According to r2SCAN + SOC, Rb₆Si₁₀O₂₃ (P6̄2m) has a band gap Eg including spin-orbit coupling (r2SCAN) of 4.72 eV.
At the r2SCAN + SOC level, Tl2NiPd3Se6 (P-3m1) shows a band gap Eg including spin-orbit coupling (r2SCAN) of 0.23 eV.
At the r2SCAN + SOC level, SrCd₄O₅ (I4/m) shows a band gap Eg including spin-orbit coupling (r2SCAN) of 0.85 eV.
According to r2SCAN + SOC, CaAsO3 (P-1) has a band gap Eg including spin-orbit coupling (r2SCAN) of 4.41 eV.
According to r2SCAN + SOC, C49H26 (P1) has a band gap Eg including spin-orbit coupling (r2SCAN) of 1.47 eV.
According to r2SCAN + SOC, VOF₃ (Pc) has a band gap Eg including spin-orbit coupling (r2SCAN) of 3.50 eV.
At the r2SCAN + SOC level, spinel Y₂CdSe₄ shows a band gap Eg including spin-orbit coupling (r2SCAN) of 0.94 eV.
According to r2SCAN + SOC, C₇H₇BrO (P2₁) has a band gap Eg including spin-orbit coupling (r2SCAN) of 3.76 eV.
At the r2SCAN + SOC level, Na₅VO₄F₂ (Amm2) shows a band gap Eg including spin-orbit coupling (r2SCAN) of 4.34 eV.
According to r2SCAN + SOC, Bi2ScRhO6 (P21/c) has a band gap Eg including spin-orbit coupling (r2SCAN) of 1.48 eV.
According to r2SCAN + SOC, FeGeS (P2₁/c) has a band gap Eg including spin-orbit coupling (r2SCAN) of 0.53 eV.
At the r2SCAN + SOC level, RbYIn₂Cl₆ (R3) shows a band gap Eg including spin-orbit coupling (r2SCAN) of 3.67 eV.
According to r2SCAN + SOC, C28H22Cl4N2Pt (P-1) has a band gap Eg including spin-orbit coupling (r2SCAN) of 1.87 eV.
According to r2SCAN + SOC, AgAsF6 (Fm-3m) has a band gap Eg including spin-orbit coupling (r2SCAN) of 2.51 eV.
According to r2SCAN + SOC, NaSrScF₆ (P3̄1c) has a band gap Eg including spin-orbit coupling (r2SCAN) of 7.91 eV.
At the r2SCAN + SOC level, K₂Ta₂O₃F₆ (Pnma) shows a band gap Eg including spin-orbit coupling (r2SCAN) of 4.41 eV.